Simulation summary

According to transition-state theory on rev-vdW-DF2//r²SCAN+rVV10, the reaction AlEt3 → AlEt2* + Et* (AlEt3 = triethylaluminium) at a full inhibitor layer of (dimethylamino)trimethylsilane (bound by SiMe3(NMe2) → SiC5H14N* + ½ H2; 1.9 per nm²) on Ru(0001) (clean surface) (cell footprint 1.57 nm², gas pressure set to 10 Pa) (remark: not checked against measurements; from a constrained structure, not a true saddle; the inhibitors move aside, over an unknown barrier; the product can fall back, so it assumes a further step that takes 1 s; the top may be a constrained point on the way into the layer; with estimated vibrations) has a log10 of the site-normalized net reaction rate in s⁻¹ at 150 °C, with competing channels neglected of -4.8, a log10 of the site-normalized net reaction rate in s⁻¹ at 250 °C, with competing channels neglected of -4.9 and a log10 of the site-normalized net reaction rate in s⁻¹ at 350 °C, with competing channels neglected of -6.5.
At the transition-state theory on ωB97M-V//r²SCAN+rVV10 level, the reaction [C5H9O2]* + HfCp(NMe2)3 → NMe2* + [C5H9O2]Hf(C5H5)(NMe2)2* (HfCp(NMe2)3 = (cyclopentadienyl)tris(dimethylamido)hafnium) at a full inhibitor layer of pivalic acid (bound by tBuCOOH + OH* → C5H9O2* + H2O; 3.3 per nm²) on amorphous HfO2 with 6.7 OH/nm² (cell footprint 1.19 nm², gas pressure set to 10 Pa) (remark: not checked against measurements; from a constrained structure, not a true saddle; one patch of a glass that a learned potential made; the final products' energy is unknown; with estimated vibrations) shows a log10 of the site-normalized net reaction rate in s⁻¹ at 150 °C, with competing channels neglected of -29.2, a log10 of the site-normalized net reaction rate in s⁻¹ at 250 °C, with competing channels neglected of -25.0 and a log10 of the site-normalized net reaction rate in s⁻¹ at 350 °C, with competing channels neglected of -22.2.
At the transition-state theory on r²SCAN+rVV10 level, the reaction O-H* + Ru(tmm)(CO)3 → O-Ru(CO)3(tmm·H)* (Ru(tmm)(CO)3 = tricarbonyl(trimethylenemethane)ruthenium) at a full inhibitor layer of CF3COOH (bound by CF3COOH + OH* → C2O2F3* + H2O; 3.4 per nm²), less one molecule per cell, on amorphous SiO2 with 4.1 OH/nm² (cell footprint 1.45 nm², gas pressure set to 10 Pa) (remark: not checked against measurements; from a constrained structure, not a true saddle; one patch of a glass that a learned potential made; the product can fall back, so it assumes a further step that takes 1 s; the slab has a lower form; with estimated vibrations) shows a log10 of the site-normalized net reaction rate in s⁻¹ at 150 °C, with competing channels neglected of -12.3, a log10 of the site-normalized net reaction rate in s⁻¹ at 250 °C, with competing channels neglected of -12.7 and a log10 of the site-normalized net reaction rate in s⁻¹ at 350 °C, with competing channels neglected of -13.0.
According to transition-state theory on optB88-vdW//r²SCAN+rVV10, the reaction [C2F3O2]* + HfCl4 → Cl* + [C2F3O2]HfCl3* at a full inhibitor layer of CF3COOH (bound by CF3COOH → C2O2F3* + ½ H2; 6.1 per nm²), less one molecule per cell, on Cu(111) (clean surface) (cell footprint 1.48 nm², gas pressure set to 10 Pa) (remark: not checked against measurements; from a constrained structure, not a true saddle; the product can fall back, so it assumes a further step that takes 1 s; the top may be a constrained point on the way into the layer; with estimated vibrations) has a log10 of the site-normalized net reaction rate in s⁻¹ at 150 °C, with competing channels neglected of 0.9, a log10 of the site-normalized net reaction rate in s⁻¹ at 250 °C, with competing channels neglected of -1.6 and a log10 of the site-normalized net reaction rate in s⁻¹ at 350 °C, with competing channels neglected of -3.3.
At the transition-state theory on rev-vdW-DF2//r²SCAN+rVV10 level, the reaction B2H6 → B2H6* (in which its B-H bond parts) on amorphous Si3N4 with 4.3 NH2 and 4.3 NH per nm² (1.16 nm² cell, gas at 10 Pa) (remark: this method missed its lab check on sticking probabilities; its edge-sharing tetrahedra may be unusually reactive; one patch of a glass that a learned potential made; other bonds change too; the product can fall back, so it assumes a further step that takes 1 s; the slab has a lower form) shows a log10 of the site-normalized net reaction rate in s⁻¹ at 150 °C, with competing channels neglected of -1.9, a log10 of the site-normalized net reaction rate in s⁻¹ at 250 °C, with competing channels neglected of -3.8, a log10 of the site-normalized net reaction rate in s⁻¹ at 350 °C, with competing channels neglected of -5.1 and a log10 of the site-normalized net reaction rate in s⁻¹ at 450 °C, with competing channels neglected of -6.1.
At the transition-state theory on optB88-vdW//r²SCAN+rVV10 level, the reaction [C2H5O]* + Mo(PhEt)2 → [C2H5O]Mo(PhEt)* + PhEt (Mo(PhEt)2 = bis(ethylbenzene)molybdenum) at a full inhibitor layer of ethanol (bound by EtOH → C2H5O* + ½ H2; 6.7 per nm²) on TiN(100) (clean surface) (cell footprint 1.78 nm², gas pressure set to 10 Pa) (remark: not checked against measurements; a by-product's leaving isn't counted; a spectator ligand has slipped on or left its metal; from a constrained structure, not a true saddle; its electronic state is in doubt; other bonds change too; with estimated vibrations) shows a log10 of the site-normalized net reaction rate in s⁻¹ at 150 °C, with competing channels neglected of -33.3, a log10 of the site-normalized net reaction rate in s⁻¹ at 250 °C, with competing channels neglected of -27.3 and a log10 of the site-normalized net reaction rate in s⁻¹ at 350 °C, with competing channels neglected of -23.1.
At the transition-state theory on rev-vdW-DF2//r²SCAN+rVV10 level, the reaction Mo(MeCp)(CO)2(NO) → Mo(MeCp)(CO)2* + NO* (Mo(MeCp)(CO)2(NO) = dicarbonyl(methylcyclopentadienyl)(nitrosyl)molybdenum) on Mo(110) (clean surface) (cell footprint 1.12 nm², gas pressure set to 10 Pa) (remark: this method missed its lab check on sticking probabilities; the adsorbed molecule has a nearly broken bond; the product can fall back, so it assumes a further step that takes 1 s; with estimated vibrations) shows a log10 of the site-normalized net reaction rate in s⁻¹ at 150 °C, with competing channels neglected of -16.5, a log10 of the site-normalized net reaction rate in s⁻¹ at 250 °C, with competing channels neglected of -13.3, a log10 of the site-normalized net reaction rate in s⁻¹ at 350 °C, with competing channels neglected of -11.2 and a log10 of the site-normalized net reaction rate in s⁻¹ at 450 °C, with competing channels neglected of -9.7.
At the transition-state theory on optB88-vdW//r²SCAN+rVV10 level, the reaction O-H* + Mo(NtBu)2(NMe2)2 → O-Mo(NtBu)2(NMe2)* + HNMe2 (Mo(NtBu)2(NMe2)2 = bis(tert-butylimido)bis(dimethylamido)molybdenum) on Cu2O(100) with a bridging OH density of 5.6 nm⁻², as a model of the native oxide on Cu (cell footprint 1.43 nm², gas pressure set to 10 Pa) (remark: r2SCAN+rVV10 missed its lab check on sticking probabilities) shows a log10 of the site-normalized net reaction rate in s⁻¹ at 150 °C, with competing channels neglected of 4.1, a log10 of the site-normalized net reaction rate in s⁻¹ at 250 °C, with competing channels neglected of 3.2, a log10 of the site-normalized net reaction rate in s⁻¹ at 350 °C, with competing channels neglected of 1.7 and a log10 of the site-normalized net reaction rate in s⁻¹ at 450 °C, with competing channels neglected of 0.7.
At the transition-state theory on optB88-vdW//r²SCAN+rVV10 level, the reaction Hf(OtBu)4 → Hf(OtBu)3* + OtBu* (Hf(OtBu)4 = tetrakis(tert-butoxo)hafnium) on amorphous Al2O3 with 7.2 OH/nm² (cell footprint 2.22 nm², gas pressure set to 10 Pa) (remark: r2SCAN+rVV10 missed its lab check on sticking probabilities; includes a surface proton's move; one patch of a glass that a learned potential made; other bonds change too; the product can fall back, so it assumes a further step that takes 1 s; the saddle may be that of another motion; the slab has a lower form; with estimated vibrations) shows a log10 of the site-normalized net reaction rate in s⁻¹ at 150 °C, with competing channels neglected of 0.1, a log10 of the site-normalized net reaction rate in s⁻¹ at 250 °C, with competing channels neglected of 0.1, a log10 of the site-normalized net reaction rate in s⁻¹ at 350 °C, with competing channels neglected of -2.7 and a log10 of the site-normalized net reaction rate in s⁻¹ at 450 °C, with competing channels neglected of -5.1.
At the transition-state theory on rev-vdW-DF2//r²SCAN+rVV10 level, the reaction Hf(OiPr)4 → C12H27HfO4* + H* (by C-H scission; Hf(OiPr)4 = tetraisopropoxohafnium) at a full inhibitor layer of butanethiol (bound by BuSH → C4H9* + S* + ½ H2; 2.7 per nm²), less one molecule per cell, on bare W(110) (1.48 nm² cell, gas at 10 Pa) (remark: not checked against measurements; a higher saddle may lie on the way; an unconfirmed saddle; assumes that the H is carried off; no path to this product was searched; the inhibitors move aside, over an unknown barrier; with estimated vibrations) shows a log10 of the site-normalized net reaction rate in s⁻¹ at 150 °C, with competing channels neglected of -0.7, a log10 of the site-normalized net reaction rate in s⁻¹ at 250 °C, with competing channels neglected of 0.3 and a log10 of the site-normalized net reaction rate in s⁻¹ at 350 °C, with competing channels neglected of -0.8.
At the transition-state theory on rev-vdW-DF2//r²SCAN+rVV10 level, the reaction HfCl4 → HfCl3* + Cl* at a full inhibitor layer of acetic acid (bound by AcOH + OH* → C2H3O2* + H2O; 5.7 per nm²), less one molecule per cell, on OH-terminated wz-CoO(0001), 5.7 bridge-bonded OH per nm², a model for cobalt's native oxide (cell footprint 1.40 nm², gas pressure set to 10 Pa) (remark: not checked against measurements; from a constrained structure, not a true saddle; other bonds change too; the product can fall back, so it assumes a further step that takes 1 s; this method nearly closes the oxide's gap; with estimated vibrations) shows a log10 of the site-normalized net reaction rate in s⁻¹ at 150 °C, with competing channels neglected of -4.5, a log10 of the site-normalized net reaction rate in s⁻¹ at 250 °C, with competing channels neglected of -3.4 and a log10 of the site-normalized net reaction rate in s⁻¹ at 350 °C, with competing channels neglected of -3.0.
According to transition-state theory on rev-vdW-DF2//r²SCAN+rVV10, the reaction MoCl5 → MoCl5* (between the inhibitors) at a full inhibitor layer of acetic acid (bound by AcOH → C2H3O2* + ½ H2; 6.8 per nm²), less one molecule per cell, on Co(0001) (clean surface) (cell footprint 1.47 nm², gas pressure set to 10 Pa) (remark: not checked against measurements; from a constrained structure, not a true saddle; other bonds change too; the adsorbed precursor is ionized, so this holds only at about one per cell; the inhibitors move aside, over an unknown barrier; the product can fall back, so it assumes a further step that takes 1 s; the top may be a constrained point on the way into the layer; with estimated vibrations) has a log10 of the site-normalized net reaction rate in s⁻¹ at 250 °C, with competing channels neglected of 4.1, a log10 of the site-normalized net reaction rate in s⁻¹ at 400 °C, with competing channels neglected of 1.5 and a log10 of the site-normalized net reaction rate in s⁻¹ at 550 °C, with competing channels neglected of -1.3.